First-principles data

thermal ALD cycle [CuCl]3/purge/NH₃/purge/H₂/purge for Cu growth on Cu(111), doses: 10 Pa for 2 s then 100 Pa for 10 s then 100 Pa for 10 s, with 5 s purges by a mean-field microkinetic model on RPBE//rev-vdW-DF2 (worse than guessing on published processes) (remark: this model missed its lab check; growth may be false or begin too cold, as the functionals may put it too far downhill; self-limited growth) => net Cu growth per cycle (300 °C) 2.5 atoms/nm²